Simulation summary

Heusler Pd$_2$InMg; rev-vdW-DF2; formation energy: -0.6 eV/atom
Ga$_5$P$_2$As$_2$Sb (R3m, No. 160); GGA-PBEsol; calculated band gap: 0.0 eV